Simulation summary

We ran DFT-LDA on Cs3Cu2I (P4/mmm) and found that its frequency of the lowest Γ-point optical mode (negative values denote imaginary frequencies) is 21.85 cm⁻¹. We ran HSEsol on ZrFePd2 (I4/mmm) and found that its frequency of the lowest Γ-point optical mode (negative values denote imaginary frequencies) is 128.5 cm⁻¹. When Zn2LuSbO6 (C2/m) is calculated with MACE-MPA-0 (machine-learned potential), the frequency of the lowest Γ-point optical mode (negative values denote imaginary frequencies) is -137.8 cm⁻¹. We ran PET-OMat-S (machine-learned potential) on LaOs2Zn2C (P4/mmm) and found that its frequency of the lowest Γ-point optical mode (negative values denote imaginary frequencies) is 83.65 cm⁻¹. When In3Sb2As (I-4m2) is calculated with DFT (PBEsol), the frequency of the lowest Γ-point optical mode (negative values denote imaginary frequencies) is 36.21 cm⁻¹. When Hf3In (P63/mmc) is calculated with MACE-MPA-0 (machine-learned potential), the frequency of the lowest Γ-point optical mode (negative values denote imaginary frequencies) is 48.26 cm⁻¹. When RhCo2Ru2Al5 (P4/mmm) is calculated with DFT (PBEsol), the frequency of the lowest Γ-point optical mode (negative values denote imaginary frequencies) is 85.61 cm⁻¹. When HgPb3Se2Te2 (R3m) is calculated with PET-MAD-S 1.6 (machine-learned potential), the frequency of the lowest Γ-point optical mode (negative values denote imaginary frequencies) is 29.11 cm⁻¹.